Relaxed structures from a DFT study of these cases:
- an In dangling bond (backed by two As and one O) with added OH near the interface of Al2O3 on In-terminated InAs(001)
- an In dangling bond (backed by two As and one O) near the interface of Al2O3 on In-terminated InAs(001)

They can include metastable forms and reference structures, such as a clean host or a free molecule. Learned potentials proposed many of the starting structures, and made any amorphous part.

A periodic cell (Al62As40H2In48O105), relaxed in r2SCAN:
257
Lattice="12.2171 0 0 0 12.2171 0 -0.1269 -0.2775 28.9809" pbc="T T T"
In 3.264 5.42 0.042
In 2.677 0.2 0.309
In 6.313 8.711 0.429
In 6.198 3.131 0.609
In 11.989 8.904 0.61
In 9.38 11.615 0.716
In 9.011 6.23 0.813
As 1.418 4.144 1.503
As 4.47 7.3 1.642
As 10.729 1.345 1.828
As 4.494 1.486 1.8
As 1.478 10.572 1.765
As 7.41 10.525 1.984
As 7.574 4.604 2.242
As 10.667 7.481 2.318
In 3.027 8.949 3.198
In 2.932 2.967 3.332
In 0.143 5.748 3.272
In 9.182 2.878 3.403
In 0.024 12.085 3.411
In 5.92 12.133 3.418
In 5.895 6.083 3.545
In 8.993 9.069 3.565
As 1.534 7.433 4.809
As 1.518 1.395 4.928
As 7.564 1.379 4.884
As 10.737 4.383 4.899
As 4.463 10.481 4.86
As 10.648 10.592 4.936
As 4.424 4.436 4.96
As 7.497 7.528 5.047
In 6.03 2.909 6.415
In 9.128 5.92 6.373
In 12.172 8.944 6.352
In 2.995 12.031 6.42
In 12.177 2.865 6.471
In 2.968 5.995 6.499
In 6.003 9.082 6.514
In 9.086 12.088 6.455
As 4.527 1.348 7.941
As 7.575 4.434 7.921
As 10.625 7.451 7.918
As 1.444 10.507 7.905
As 10.605 1.387 7.983
As 1.445 4.425 7.99
As 4.534 7.494 8.01
As 7.559 10.588 8.011
In 12.132 12.025 9.441
In 2.992 2.878 9.463
In 9.067 2.925 9.487
In 6.066 5.929 9.509
In 12.083 5.903 9.503
In 9.089 8.979 9.456
In 3.017 9.072 9.464
In 6.043 12.114 9.555
As 1.496 7.458 10.861
As 1.423 1.361 10.971
As 4.536 4.354 11.004
As 7.588 7.461 11.026
As 10.621 10.512 10.966
As 7.562 1.453 11.065
As 10.569 4.382 11.089
As 4.487 10.598 11.051
In 2.96 5.93 12.409
In 0.032 8.982 12.377
In 6.016 8.991 12.517
In 9.111 12.074 12.48
In 2.962 -0.049 12.572
In 12.109 2.799 12.572
In 9.103 5.978 12.631
In 6.015 2.906 12.674
As 4.379 7.484 13.928
As 10.834 7.482 13.92
As 7.489 10.647 13.936
As 1.427 4.425 13.979
As 1.415 10.56 13.976
As 10.664 1.211 14.177
As 4.448 1.389 14.231
As 7.467 4.533 14.212
In 9.213 9.151 15.154
In 8.791 2.583 15.358
In 3.169 3.288 15.538
In 2.928 9.131 15.541
In 0.002 5.934 15.563
In 5.729 5.993 15.663
H 8.257 7.706 15.657
In 12.014 11.672 15.724
In 5.883 11.876 15.715
O 7.222 1.314 15.966
O 4.748 10.072 16.094
O 11.005 9.901 16.243
O 3.994 5.013 16.514
O 10.955 5.117 16.866
O 6.396 7.549 16.919
O 1.405 6.742 16.97
O 1.168 0.083 17.22
O 3.785 7.709 17.166
Al 5.177 8.77 17.215
O 2.343 2.626 17.338
O 8.36 9.797 17.272
O 8.92 2.664 17.406
O 1.746 9.644 17.471
Al 3.034 6.11 17.596
O 9.761 7.715 17.614
Al 7.97 8.056 17.583
Al 7.271 1.37 17.737
O 11.434 1.798 17.772
O 8.167 5.346 17.803
Al 9.816 5.951 17.804
Al 10.714 9.215 17.835
O 6.023 0.087 17.903
Al 0.896 1.687 17.935
Al 1.33 8.093 18.122
O 8.654 0.468 18.44
Al 1.857 11.164 18.386
Al 8.677 10.963 18.536
Al 8.204 3.786 18.553
O 5.739 9.649 18.583
Al 9.97 1.757 18.708
O 6.7 2.813 18.663
O 10.444 10.686 18.797
O 3.446 11.491 18.846
O 2.567 4.897 18.95
O 11.991 8.48 18.888
Al 2.883 3.159 18.954
Al 5.116 11.259 18.977
O 5.48 5.169 19.343
O 2.395 7.358 19.321
O 7.563 7.719 19.307
O 1.54 2.162 19.602
O 9.968 5.891 19.56
O 9.195 3.052 19.845
Al 5.74 3.566 19.948
Al 6.361 6.522 19.858
O 0.789 11.579 19.868
O 4.198 2.663 20.025
O 8.049 10.225 19.955
Al 6.567 9.181 20.186
Al 11.2 11.534 20.156
O 10.627 0.963 20.297
O 5.258 7.84 20.335
Al 1.917 5.744 20.422
O 0.185 6.215 20.373
Al 3.548 7.937 20.544
Al 11.637 7.878 20.534
O 11.512 3.42 20.579
Al 11.092 5.066 20.601
O 5.552 10.823 20.734
Al 9.033 6.635 20.917
O 9.91 8.161 21.007
Al 0.834 2.839 21.066
O 7.423 6.048 21.217
O 2.976 9.457 21.167
Al 1.517 0.022 21.424
Al 10.066 2.403 21.368
Al 8.919 9.754 21.441
O 3.275 0.177 21.499
O 6.582 3.591 21.477
O 3.077 6.543 21.523
O 10.585 10.566 21.523
Al 4.22 1.711 21.619
O 1.703 4.286 21.558
O 5.904 1.14 21.698
O 0.336 8.382 21.904
O 7.381 8.761 21.901
Al 4.07 10.744 21.86
O 10.059 5.494 21.978
O 0.786 1.469 22.161
O 8.761 1.623 22.288
Al 6.583 11.805 22.284
O 0.788 11.007 22.425
O 8.247 11.138 22.378
Al 6.987 5.063 22.64
Al 1.736 9.467 22.55
Al 7.106 2.308 22.658
O 3.623 2.777 22.846
O 10.942 3.078 23.035
O 5.232 5.12 23.034
Al 4.039 6.404 22.978
Al 11.401 10.832 23.095
O 4.865 7.881 23.191
O 5.346 10.939 23.159
O 0.249 5.715 23.344
Al 6.58 8.088 23.334
O 8.073 3.909 23.434
Al 1.616 4.631 23.357
O 2.975 10.525 23.367
Al 8.951 0.2 23.462
O 10.824 0.264 23.535
Al 10.753 4.997 23.59
Al -0.005 7.596 23.555
Al 12.026 1.78 23.719
O 7.168 0.56 23.787
Al 4.637 3.678 23.915
O 7.307 6.522 23.877
O 1.679 8.314 23.889
O 2.915 5.603 24.112
O 6.026 2.653 24.162
O 10.639 6.879 24.206
O 11.501 9.444 24.191
O 1.068 3.277 24.329
Al 4.151 11.216 24.402
O 6.587 8.992 24.919
O 8.912 11.3 24.969
O 4.368 0.584 25.056
Al 8.375 3.605 25.11
Al 6.366 1.211 25.26
O 10.007 4.403 25.283
O 0.434 1.139 25.361
Al 2.288 8.955 25.452
Al 7.45 10.411 25.488
O 4.43 4.325 25.598
Al 7.222 6.285 25.662
O 4.12 10.061 25.728
O 8.139 1.96 25.754
Al 3.644 5.942 25.82
O 3.49 7.726 25.823
Al 10.321 6.864 25.897
Al 11.917 9.436 25.948
O 1.376 10.484 25.912
Al 1.269 2.661 25.968
Al 5.121 8.41 25.99
O 7.211 4.542 26.107
O 5.61 6.702 26.219
O 6.378 11.646 26.165
O 0.887 8.095 26.268
Al 0.563 -0.253 26.448
O 8.641 7.004 26.414
Al 4.026 1.28 26.628
O 11.279 11.031 26.558
Al 9.568 11.154 26.609
O 10.63 8.421 26.707
O 5.606 2.07 26.759
O 2.687 2.262 26.821
Al 5.666 3.853 26.752
O 11.536 5.88 26.766
Al 10.869 4.187 26.927
O 8.346 9.871 26.915
Al 5.045 10.868 27.044
O 2.415 5.699 27.118
O 0.312 3.507 27.172
Al 0.86 6.644 27.281
Al 8.737 1.752 27.424
O 10.334 2.459 27.369
O 5.497 9.267 27.615
O 4.006 -0.15 27.747
Al 9.079 8.478 27.662
O 9.042 0.073 27.813
O 0.889 0.419 28.074
O 9.683 4.698 28.304
H 9.057 3.942 28.433
O 5.021 4.259 28.366
O 7.802 2.612 28.57
In 11.972 2.136 28.744
O 0.846 7.127 28.933
O 8.022 7.621 28.856
O 10.074 9.573 28.905

A periodic cell (Al62As40H2In48O105), relaxed in HSE06:
257
Lattice="12.2171 0 0 0 12.2171 0 -0.1269 -0.2775 28.9809" pbc="T T T"
In 3.278 5.441 0.053
In 2.679 0.186 0.302
In 6.321 8.732 0.414
In 6.191 3.14 0.621
In 11.985 8.917 0.635
In 9.386 11.616 0.709
In 9.008 6.239 0.811
As 1.428 4.157 1.51
As 4.49 7.317 1.65
As 10.734 1.341 1.835
As 4.489 1.483 1.8
As 1.481 10.579 1.785
As 7.426 10.524 1.991
As 7.579 4.608 2.243
As 10.665 7.477 2.323
In 3.036 8.955 3.208
In 2.937 2.969 3.333
In 0.145 5.75 3.283
In 9.184 2.88 3.404
In 0.027 12.091 3.423
In 5.928 12.134 3.413
In 5.906 6.087 3.548
In 9.002 9.069 3.575
As 1.535 7.439 4.812
As 1.52 1.404 4.933
As 7.567 1.383 4.884
As 10.736 4.386 4.902
As 4.472 10.49 4.863
As 10.652 10.595 4.943
As 4.43 4.441 4.957
As 7.503 7.53 5.052
In 6.034 2.915 6.414
In 9.13 5.923 6.38
In 12.176 8.951 6.359
In 3 12.039 6.419
In 12.177 2.871 6.474
In 2.972 5.997 6.495
In 6.008 9.085 6.515
In 9.087 12.093 6.456
As 4.528 1.357 7.941
As 7.577 4.436 7.924
As 10.628 7.456 7.919
As 1.45 10.516 7.906
As 10.607 1.391 7.984
As 1.448 4.43 7.988
As 4.534 7.499 8.006
As 7.562 10.592 8.011
In 12.136 12.033 9.441
In 2.992 2.884 9.464
In 9.07 2.928 9.489
In 6.065 5.936 9.505
In 12.087 5.907 9.499
In 9.092 8.984 9.454
In 3.019 9.075 9.462
In 6.043 12.119 9.549
As 1.496 7.462 10.856
As 1.423 1.37 10.974
As 4.532 4.365 11.001
As 7.59 7.465 11.02
As 10.624 10.519 10.962
As 4.488 10.605 11.045
As 7.561 1.454 11.062
As 10.573 4.388 11.086
In 2.954 5.935 12.408
In 0.03 8.982 12.369
In 6.021 9 12.504
In 9.111 12.076 12.476
In 2.964 -0.041 12.569
In 12.106 2.807 12.575
In 9.103 5.981 12.626
In 6.014 2.914 12.662
As 4.372 7.503 13.911
As 10.833 7.488 13.914
As 7.493 10.646 13.933
As 1.422 4.435 13.982
As 1.42 10.557 13.965
As 10.657 1.215 14.173
As 4.449 1.401 14.224
As 7.465 4.534 14.203
In 9.217 9.156 15.157
In 8.776 2.577 15.36
In 3.159 3.292 15.541
In 2.938 9.147 15.537
In -0.002 5.947 15.568
In 5.714 6.011 15.63
H 8.286 7.703 15.662
In 12.018 11.664 15.705
In 5.885 11.883 15.706
O 7.216 1.316 15.969
O 4.752 10.078 16.087
O 10.994 9.913 16.249
O 3.992 5.024 16.494
O 10.96 5.157 16.879
O 6.403 7.559 16.88
O 1.405 6.75 16.969
O 1.148 0.087 17.211
O 3.784 7.715 17.15
Al 5.18 8.768 17.199
O 2.345 2.628 17.341
O 8.352 9.806 17.269
O 8.916 2.657 17.402
O 1.743 9.646 17.467
Al 3.033 6.117 17.581
O 9.751 7.727 17.635
Al 7.963 8.069 17.583
Al 7.272 1.365 17.739
O 11.436 1.817 17.783
O 8.184 5.341 17.831
Al 9.818 5.964 17.832
Al 10.714 9.217 17.84
O 6.025 0.076 17.89
Al 0.894 1.69 17.937
Al 1.336 8.096 18.125
O 8.656 0.465 18.438
Al 1.85 11.17 18.373
Al 8.675 10.961 18.537
Al 8.209 3.776 18.556
O 5.714 9.639 18.582
Al 9.972 1.755 18.709
O 6.706 2.805 18.671
O 10.438 10.682 18.803
O 3.439 11.498 18.825
O 2.577 4.906 18.943
O 11.993 8.48 18.891
Al 2.882 3.167 18.956
Al 5.106 11.256 18.96
O 2.405 7.364 19.321
O 7.534 7.733 19.292
O 5.505 5.169 19.354
O 1.541 2.173 19.6
O 9.987 5.903 19.588
O 9.202 3.046 19.842
Al 6.374 6.525 19.873
O 0.784 11.589 19.856
O 4.2 2.678 20.026
Al 5.75 3.568 19.953
O 8.038 10.225 19.951
Al 6.557 9.181 20.18
Al 11.197 11.533 20.158
O 10.626 0.961 20.297
Al 1.928 5.748 20.419
O 0.198 6.218 20.38
O 5.261 7.836 20.359
Al 3.552 7.939 20.549
Al 11.636 7.876 20.538
O 11.51 3.42 20.585
Al 11.112 5.069 20.619
O 5.542 10.837 20.716
Al 9.059 6.621 20.958
O 9.908 8.159 21.021
Al 0.831 2.839 21.065
O 7.441 6.054 21.229
O 2.981 9.461 21.166
Al 1.515 0.026 21.41
Al 10.068 2.4 21.367
Al 8.905 9.755 21.436
O 3.271 0.198 21.48
O 6.587 3.595 21.485
O 3.084 6.544 21.525
O 10.571 10.566 21.519
Al 4.219 1.729 21.621
O 1.703 4.285 21.553
O 5.899 1.152 21.704
Al 4.063 10.767 21.84
O 0.334 8.378 21.91
O 7.373 8.768 21.902
O 10.081 5.489 22
O 0.786 1.467 22.154
O 8.76 1.628 22.291
Al 6.579 11.817 22.279
O 0.776 11.007 22.398
O 8.237 11.146 22.369
Al 1.735 9.479 22.54
Al 6.988 5.064 22.646
Al 7.106 2.313 22.667
O 3.624 2.793 22.85
O 10.948 3.071 23.038
O 5.237 5.124 23.037
Al 4.04 6.403 22.984
Al 11.397 10.826 23.083
O 5.339 10.943 23.137
O 4.863 7.874 23.23
Al 6.578 8.087 23.334
O 2.963 10.563 23.344
O 8.067 3.909 23.444
Al 1.627 4.613 23.357
O 0.267 5.705 23.358
Al 8.948 0.199 23.452
O 10.821 0.256 23.526
Al 10.775 4.991 23.608
Al 0.016 7.592 23.567
Al 12.025 1.77 23.711
O 7.169 0.568 23.785
Al 4.64 3.688 23.92
O 7.31 6.526 23.877
O 1.702 8.324 23.87
O 2.922 5.592 24.115
O 6.022 2.655 24.167
O 10.665 6.867 24.223
O 11.51 9.446 24.184
O 1.067 3.26 24.325
Al 4.153 11.214 24.384
O 6.592 8.997 24.916
O 8.905 11.302 24.963
O 4.379 0.571 25.055
Al 8.368 3.609 25.118
Al 6.363 1.212 25.26
O 10.007 4.396 25.292
O 0.429 1.119 25.355
Al 2.274 8.939 25.449
Al 7.45 10.411 25.49
O 4.429 4.328 25.604
Al 7.22 6.29 25.66
O 4.118 10.055 25.704
O 8.132 1.967 25.767
Al 3.644 5.944 25.828
O 3.479 7.726 25.845
Al 10.327 6.855 25.909
Al 11.908 9.425 25.939
O 1.367 10.455 25.942
Al 1.259 2.639 25.961
Al 5.115 8.411 25.967
O 7.205 4.548 26.112
O 5.604 6.707 26.203
O 0.859 8.053 26.203
O 6.379 11.643 26.163
O 8.643 7.003 26.411
O 11.274 11.024 26.547
Al 0.559 11.95 26.451
Al 4.025 1.269 26.621
Al 9.566 11.161 26.599
O 10.631 8.416 26.712
O 5.597 2.066 26.756
O 2.678 2.237 26.8
Al 5.663 3.848 26.754
O 11.53 5.867 26.79
Al 10.861 4.179 26.939
O 8.354 9.874 26.911
Al 5.037 10.865 27.02
O 2.418 5.705 27.136
O 0.301 3.48 27.167
Al 0.855 6.647 27.276
Al 8.725 1.754 27.436
O 10.321 2.464 27.399
O 5.49 9.27 27.601
O 4 -0.163 27.74
Al 9.086 8.484 27.663
O 9.047 0.073 27.812
O 0.888 0.411 28.075
O 9.67 4.7 28.314
H 9.054 3.943 28.439
O 5.016 4.251 28.369
O 7.782 2.594 28.585
In 11.971 2.126 28.744
O 0.847 7.187 28.904
O 8.024 7.628 28.855
O 10.08 9.575 28.91

A periodic cell (Al62As40H2In48O104), relaxed in r2SCAN:
256
Lattice="12.2171 0 0 0 12.2171 0 -0.1269 -0.2775 28.9809" pbc="T T T"
In 3.276 5.401 0.049
In 2.643 0.146 0.313
In 6.272 8.746 0.417
In 6.111 2.975 0.63
In 8.947 6.139 0.581
In 11.938 8.956 0.605
In 9.268 11.773 0.638
As 1.361 4.182 1.476
As 4.442 7.31 1.621
As 1.441 10.56 1.802
As 10.714 1.33 1.893
As 4.361 1.456 1.852
As 7.379 10.573 1.943
As 7.537 4.572 2.103
As 10.579 7.397 2.168
In 2.998 8.937 3.204
In 2.834 2.98 3.343
In 0.056 5.776 3.274
In 9.13 2.907 3.357
In 8.989 9.046 3.443
In 0.002 12.06 3.449
In 5.879 12.129 3.409
In 5.902 6.05 3.471
As 1.491 7.426 4.801
As 7.531 1.391 4.856
As 4.398 4.442 4.916
As 10.682 4.384 4.893
As 4.437 10.472 4.859
As 10.597 10.552 4.909
As 1.466 1.401 4.957
As 7.485 7.528 4.971
In 12.135 8.942 6.347
In 5.996 2.914 6.389
In 9.087 5.938 6.354
In 2.975 12.034 6.416
In 9.047 12.079 6.416
In 12.119 2.873 6.48
In 2.947 5.989 6.474
In 5.994 9.057 6.477
As 4.506 1.355 7.932
As 7.542 4.439 7.903
As 10.592 7.448 7.914
As 1.415 10.509 7.894
As 10.558 1.373 7.972
As 1.419 4.427 7.976
As 4.513 7.489 7.988
As 7.531 10.578 7.986
In 9.064 8.984 9.445
In 2.998 9.071 9.443
In 12.105 12.029 9.431
In 2.966 2.881 9.453
In 9.034 2.928 9.472
In 6.039 5.93 9.499
In 12.061 5.904 9.492
In 6.023 12.11 9.535
As 1.476 7.46 10.847
As 1.4 1.364 10.965
As 4.51 4.356 11
As 7.567 7.461 11.017
As 10.6 10.512 10.96
As 4.467 10.598 11.037
As 7.538 1.449 11.056
As 10.546 4.381 11.079
In 2.933 5.933 12.403
In 0.015 8.982 12.367
In 5.997 8.994 12.505
In 9.091 12.074 12.472
In 2.948 -0.044 12.562
In 12.089 2.806 12.568
In 9.092 5.987 12.624
In 5.998 2.907 12.664
As 4.356 7.491 13.918
As 10.824 7.488 13.925
As 7.483 10.635 13.935
As 1.406 4.431 13.986
As 1.401 10.561 13.967
As 10.644 1.212 14.172
As 4.443 1.384 14.226
As 7.453 4.538 14.204
In 9.216 9.165 15.178
In 8.775 2.589 15.354
In 3.169 3.291 15.522
In 2.918 9.139 15.536
In -0.005 5.948 15.58
In 5.717 6.009 15.645
H 8.301 7.696 15.701
In 12.003 11.675 15.714
In 5.891 11.873 15.715
O 7.21 1.326 15.975
O 4.733 10.083 16.103
O 11.008 9.901 16.273
O 3.995 5.013 16.511
O 10.963 5.162 16.914
O 6.391 7.572 16.887
O 1.4 6.743 17
O 1.173 0.098 17.193
O 3.777 7.708 17.17
Al 5.165 8.774 17.213
O 2.355 2.644 17.334
O 8.289 9.831 17.252
O 8.923 2.672 17.404
O 1.736 9.644 17.473
Al 3.035 6.107 17.59
Al 7.956 8.082 17.579
Al 7.273 1.378 17.746
O 9.756 7.759 17.675
O 11.445 1.81 17.778
O 8.18 5.368 17.841
O 6.035 0.082 17.908
Al 0.909 1.698 17.924
Al 9.82 5.991 17.852
Al 10.763 9.215 17.875
Al 1.346 8.096 18.152
O 8.661 0.475 18.443
Al 1.856 11.177 18.359
Al 8.669 10.966 18.526
Al 8.221 3.796 18.557
O 5.668 9.631 18.619
Al 9.979 1.762 18.706
O 6.714 2.825 18.681
O 10.435 10.689 18.801
O 3.437 11.52 18.83
Al 2.901 3.174 18.948
O 2.586 4.913 18.965
O 12.019 8.491 18.952
Al 5.104 11.27 18.972
O 7.517 7.758 19.291
O 5.5 5.196 19.375
O 2.415 7.374 19.353
O 1.561 2.172 19.591
O 9.99 5.903 19.605
O 9.214 3.059 19.846
O 0.789 11.589 19.837
Al 6.387 6.542 19.898
O 8.05 10.223 19.95
O 4.214 2.698 20.035
Al 5.762 3.592 19.966
Al 6.563 9.195 20.194
Al 11.203 11.536 20.156
O 10.637 0.966 20.3
O 0.219 6.226 20.415
Al 1.954 5.761 20.451
O 5.285 7.845 20.451
O 11.535 3.423 20.574
Al 11.136 5.071 20.613
Al 11.67 7.892 20.615
Al 3.569 7.956 20.559
O 5.569 10.876 20.729
Al 9.093 6.61 20.998
Al 0.858 2.845 21.055
O 9.922 8.157 21.057
O 7.466 6.062 21.243
O 3.023 9.491 21.168
Al 1.538 0.026 21.38
O 3.293 0.229 21.448
Al 10.093 2.411 21.365
Al 8.915 9.759 21.44
O 6.596 3.612 21.506
O 10.586 10.557 21.518
Al 4.229 1.755 21.624
O 1.73 4.285 21.569
O 3.116 6.567 21.558
O 5.909 1.177 21.738
Al 4.085 10.813 21.841
O 7.378 8.787 21.928
O 10.117 5.474 22.018
O 0.378 8.36 21.987
O 0.817 1.462 22.13
O 8.782 1.65 22.291
Al 6.596 11.837 22.286
O 0.783 11.008 22.367
O 8.253 11.173 22.351
Al 1.771 9.501 22.53
Al 7.127 2.329 22.691
Al 7.004 5.078 22.664
O 3.641 2.812 22.869
O 10.996 3.056 23.04
Al 4.049 6.44 23.034
O 5.25 5.15 23.062
Al 11.422 10.805 23.081
O 5.366 10.956 23.153
O 2.96 10.662 23.324
Al 8.978 0.21 23.431
Al 1.672 4.574 23.379
O 0.318 5.676 23.432
O 4.88 7.888 23.426
Al 6.614 8.106 23.374
O 10.849 0.248 23.514
O 8.074 3.912 23.475
Al 10.81 4.995 23.624
Al 12.077 1.729 23.685
Al 0.141 7.563 23.735
O 7.209 0.607 23.813
O 1.896 8.327 23.818
Al 4.666 3.699 23.938
O 7.346 6.529 23.886
O 2.931 5.606 24.146
O 6.051 2.674 24.219
O 11.573 9.427 24.189
O 1.118 3.193 24.323
O 10.692 6.825 24.292
Al 4.166 11.24 24.384
O 6.66 9.005 24.95
O 8.932 11.315 24.933
O 4.389 0.587 25.088
Al 8.348 3.601 25.156
O 0.562 0.974 25.29
Al 6.394 1.217 25.311
O 10.015 4.33 25.284
Al 2.308 8.873 25.445
Al 7.488 10.433 25.516
O 4.413 4.312 25.619
Al 7.23 6.306 25.672
O 4.137 10.034 25.662
O 8.144 2.004 25.913
Al 1.323 2.508 25.928
Al 3.627 5.922 25.859
O 0.741 7.817 25.852
Al 5.112 8.395 25.926
Al 11.917 9.352 25.945
Al 10.32 6.856 25.975
O 3.446 7.703 26.027
O 1.394 10.276 26.102
O 7.213 4.56 26.169
O 5.59 6.685 26.165
O 6.396 11.656 26.177
O 8.632 7.062 26.411
O 11.324 10.967 26.46
Al 9.646 11.231 26.546
Al 0.613 11.86 26.468
Al 4.05 1.264 26.671
O 5.612 2.084 26.796
Al 5.642 3.865 26.767
Al 10.9 4.112 26.837
O 10.678 8.385 26.828
O 2.71 2.246 26.87
O 11.49 5.786 26.884
O 8.421 9.98 26.946
O 0.178 3.215 27.035
Al 5.042 10.846 27.013
O 2.35 5.597 27.11
Al 0.849 6.62 27.195
Al 8.691 1.813 27.621
O 5.516 9.255 27.562
O 3.992 -0.195 27.744
O 9.46 0.234 27.736
Al 9.093 8.572 27.742
O 10.039 2.937 27.848
O 0.863 0.386 28.069
H 9.392 5.177 28.094
O 5.027 4.229 28.391
O 0.92 7.434 28.692
In 11.917 2.112 28.823
O 7.565 1.671 28.903
O 7.989 7.697 28.865
O 10.038 9.669 28.961
